Computed values

formula  space group  functional  remark  result
ScTiCu2  P4/mmm, No. 123  PET-OMat-S (machine-learned potential)  without LO-TO splitting  top zone-centre optical mode 231 cm⁻¹
Rb2NiCl5  I4mm, No. 107  MACE-MPA-0 (machine-learned potential)  -  atomic volume 30.5 Å³ per atom